DFT results

formula	symmetry	system	functional	volume [Å³ per atom]
SrZnOsO4	I4mm	-	r2SCAN	12.9
KYTi2O6	P4/mmm	at 6 GPa	PBE	11.4